Computed values

Crystal  Symmetry  Functional  λ at the reflectance dip [nm]  Reflectance R(λ_dip) [%]
LaYAlSi  Amm2  r²SCAN  550  44